First-principles data

crystal  case  functional  remark  minimum W–F bond length [Å]  W-F bond length (max) [Å]  W–Mo(surf) bond length [Å]  height relative to the topmost heavy atom of the surface before adsorption [Å]
pristine Mo(110)  W atom (in F4W; bonded to 4 F, and to Mo of the surface) of the adsorbed product of the step WF5* → WF4* + F* (earlier: WF6 dissociates at its bond to F), adsorbed at a surface density of 0.89 × 10¹⁴ per cm²  r2SCAN+rVV10  the product may have lower forms  1.85  1.99  2.49  2.1